{"formula": "Co at the Σ5 (210)[001] symmetric tilt grain boundary in fcc Cu", "case": "1.17 solute atoms per nm²", "xc": "r²SCAN", "remark": "this method missed its lab check; the solute's site lies off the boundary plane", "segregation energy at the most stable site, relative to the most stable site in bulk Cu (negative = bound) [eV]": -0.01}
{"formula": "a-HfO₂ with an OH site density of 6.7 sites/nm²", "case": "MoO2Cl2 adsorbed on a full inhibitor layer of ethanol (bound by EtOH + OH* → C2H5O* + H2O; 5.9 per nm²), 1.19 nm² periodic slab, gas held at 10 Pa", "xc": "transition-state theory on r2SCAN+rVV10", "remark": "not checked against measurements; one patch of a glass that a learned potential made; with estimated vibrations", "log10 θeq of the intact molecule at 400 °C, neglecting reactions": -9.3}
{"formula": "manganese-doped HfO₂ in the polar Pca2_1 phase, Mn on 3.12% of cation sites with compensating V_O on 1.56% of O sites", "case": "σ = 0, single SQS configuration, Hf₃₁MnO₆₃", "xc": "GGA-PBEsol", "remark": "not checked against measurements", "a lattice parameter [Å]": 5.224, "b-axis length [Å]": 5.014, "c lattice parameter [Å]": 5.054}
{"formula": "interstitial F at the (113) twin boundary in C54 TiSi2", "case": "most stable interstitial site, one solute atom per 0.72 nm², with a the shortest axis and c the longest", "xc": "r²SCAN", "remark": "not checked against measurements", "segregation energy from the TiSi₂ lattice interior, interstitial reference site (negative = stable segregation) [eV]": -2.58}
{"formula": "antipolar o-Hf₀.₅Zr₀.₅O₂ (Pbca) with 18.8% Lu cation substitution compensated by 4.69% vacancies on the O sublattice", "case": "σ = 0, single SQS configuration, Hf₁₃Zr₁₃Lu₆O₆₁", "xc": "r2SCAN+rVV10", "remark": "a more distorted form of the stress-free antipolar phase is lower", "mean qB(Lu) [e]": 2.22, "mean qB(Hf) [e]": 2.72, "mean qB(Zr) [e]": 2.68, "mean qB(O) [e]": -1.37}
{"formula": "body-centered cubic lithium metal", "xc": "RPBE", "unit-cell parameter a [Å]": 3.480, "lab value": "a = 3.5 Å (bcc, 298 K)"}
{"formula": "hydrogenated amorphous silicon carbide (SiC:H) with 42% H (modelled as Si40C44H60)", "case": "one CO2 molecule, at one cell's lowest site, centred 2.49 Å from the nearest atom of the undisturbed glass, closest contact O to H 2.32 Å", "xc": "PBE0-D3(BJ) on r2SCAN+rVV10 geometries", "remark": "not checked against measurements; the glass is a bond-switching model; for the intact gas, which may also react with the glass", "E_sol (vs. free gas, < 0 if bound) [eV]": -0.32}
{"formula": "bare a-InGaZnO₄", "case": "C atom (bonded to H, 2 C and Mg; one of 2 alike) of intact adsorbed MgCp2, surface concentration Γ = 0.86 nm⁻²", "xc": "r2SCAN on r2SCAN+rVV10 geometries", "remark": "one small patch, and a learned potential made the glass; partly dissociated, with a bond stretched by over 18%; at best metastable, as a reacted form is lower", "ground-state partial charge on C from Bader analysis [e]": -0.34, "q_Bader(C) with the core hole (hole charge included) [e]": -1.36, "ΔN_Bader of the adsorbate (core-hole state minus ground state, overestimates charge transfer)": 0.22, "initial-state C 1s CLS range over like atoms (max − min) [eV]": 0.34}
{"formula": "amorphous In-Ga-Zn-O (In:Ga:Zn = 1:1:4)", "case": "O atom (of those within 4 Å) whose 1s level changes most at an O vacancy (charge 0)", "xc": "r2SCAN with half a core hole", "remark": "such values missed their lab check; a learned potential made the glass; some sites may ionize in a larger cell; some sites include a lasting rearrangement of the glass", "O K-edge XANES onset energy shift with respect to the same atom in the defect-free host, 16-site average [eV]": -0.37, "shift of the O K-edge absorption threshold with respect to the same atom in the absence of the defect, minimum across 16 sites [eV]": -0.96, "chemical shift of the O K absorption edge onset relative to the same atom with no defect (top of the range over 16 sites) [eV]": 0.22, "site-to-site variation in the shift of the oxygen K-edge onset (1σ, 16 sites) [eV]": 0.36, "O K-edge onset shift relative to the same atom without the defect, averaged over the 4 sites bonded to 1 Ga and 3 Zn [eV]": -0.18, "shift of the onset of the O K-edge absorption (relative to the same atom without the defect, mean over the 4 sites where it's bonded to 4 Zn) [eV]": -0.43}
{"formula": "rearranged F-containing amorphous Al₂O₃ after replacement of 0.9 O/nm² with 2 F each", "case": "cell area 1.11 nm²", "xc": "r2SCAN+rVV10", "remark": "from a provisional projection; one patch of a glass that a learned potential made", "ICOHP before modification, averaged over the intact back bonds to the F and O neighbors of surface Al that goes on to bind 1 added F [eV]": -5.48, "⟨ICOHP⟩ after modification (intact back bonds to F and O, surface Al with 1 added F) [eV]": -5.66}
{"formula": "amorphous In-Ga-Zn oxide (In:Ga:Zn = 5:1:6)", "case": "Zn atom (bonded to 3 O; 2.76 Å from the defect) at an O vacancy holding two H (charge +2; as one H on metal and a hydroxyl; the missing O was bonded to 1 In and 3 Zn; nearest metals Zn at 1.8 Å, In at 2.0 Å, Zn at 2.4 Å, Zn at 2.4 Å and In at 3.6 Å)", "xc": "r²SCAN", "remark": "such values missed their lab check; a learned potential made the glass; includes a lasting rearrangement of the glass", "⁶⁷Zn quadrupole coupling C_Q (eQV_zz/h) [MHz]": 53.3, "quadrupolar asymmetry parameter ηQ": 0.34}
{"formula": "amorphous indium zinc oxide with an atomic In:Zn ratio of 2:1", "case": "O atom (bonded to 4 In at 2.11 to 2.29 Å), pristine, quenched model 2", "xc": "r2SCAN with semicore states", "remark": "such values missed their lab check; a learned potential made the glass", "C_Q(¹⁷O) [MHz]": -1.73}